1. Mg6Ga2N in #225, (111) slab, slab thickness = 9.9 Å: HSE06 hybrid DFT density of states within about 0.2 eV of the Fermi level 0.338 states/eV per atom